Formula & Symmetry & Functional & Remark & Result & experiment \\
\hline
In2S3 & I41/amd & r2SCANh & - & computed VBM–CBM gap 2.01 eV & band gap = 2.1 eV (β, indirect) \\
Sr₃Ni₂H₉ & P-3m1 & DFT-r2SCAN & - & net magnetization 0.00 μB/atom & - \\
Ni₂CrRuO₆ & R-3 & r2SCAN+U & - & net magnetization 0.40 μB/atom & - \\
LiBaNbTe₄ & I-4 & r2SCAN+rVV10 & - & V/N 36.8 A^3/atom & - \\
Li₅Nb₆O₁₈(1-10) surface & P1 & DFT-r2SCAN & may be polar & surface energy per unit area 0.92 J m-2 & - \\
MnRhGe(11-24) surface & P6₃/mmc & DFT-r2SCAN & - & surface energy per unit area 1.29 J m-2 & - \\
ordered Ba₀.₅Sr₀.₅HfN₂ & P2₁/m & PET-MAD, harmonic, on a structure that the potential relaxed and DFT didn't & - & lowest Γ-point optical phonon frequency from a machine-learned potential (negative if imaginary) 78 cm⁻¹; highest Γ-point phonon frequency without LO-TO splitting (machine-learning potential) 719 cm⁻¹; lowest cell-doubling zone-boundary phonon frequency (MLIP, imaginary modes shown as negative) 47 cm⁻¹; frequency of the most unstable phonon mode with a machine-learned interatomic potential (negative, or 0 if all modes are stable) 0 cm⁻¹; phonon ω_max (MLIP) 733 cm⁻¹; ⟨ωph⟩ (ML potential) 287 cm⁻¹ & - \\
LuAl₃O₆ & C2/c & DFT-r2SCAN & - & net magnetization 0.00 μB/atom & - \\